Computed values

At the a learned potential (on structures that it relaxed and DFT didn't) level, TaAlO4 (space group No. 60) (ion: H, by: interstitial, directions: 3) shows a migration barrier for interstitial H in all three directions, by a learned potential of 1.567 eV.
At the r2SCAN+U ΔSCF, scaled to measurement level, alpha-BaZrP2O8 shows an estimated energy of Ce³⁺'s lowest 4f-5d absorption of 4.21 eV.
According to DFT (r2SCAN), the Cu2BaGeS4(10-10) surface (space group No. 152) has a surface energy of 0.57 J/m2.
According to r2SCAN+D4, Sb6As2Te3 (space group R-3m) has a density of 6.47 g/cm³ and a states at Fermi level of 0.061 per eV per atom.
According to r2SCAN+rVV10, the Hf3Se4(310) surface (space group No. 214) has a work function of 4.31 eV.
At the DFT (r2SCAN) level, the tetragonal VLaO4(101) surface shows an adsorption energy of whole H2 in r2SCAN of -0.10 eV.
At the DFT (r2SCAN) level, Zr2ON2 (space group No. 12) shows an electronic permittivity by r2SCAN of 7.59.
At the PBEsol against the same structure relaxed again level, BaAu2Zn3 (space group C2/m) (compare: structure) shows an energy in PBEsol above the lower structure in its try's report of 48 meV per atom.
According to the study of a defect (r2SCAN, against HSE06's band edges), a N interstitial in AlGaCu2S4 (space group No. 82) has a defect's formation energy in mid-gap, under the growth that favours it of 3.34 eV and an interstitial's formation energy in mid-gap, from its element of 2.31 eV.
At the DFT (LDA) level, the Pt2Ge5(100) surface (space group No. 15) shows a work function of 4.72 eV.
At the DFT (r2SCAN) level, ZnEr2Ge3 (space group No. 191) shows a formation energy of -0.58 eV/atom.
According to r2SCAN+rVV10, Sr8Sb5I (space group No. 82) has a magnetic moment of 0.00 μB/atom.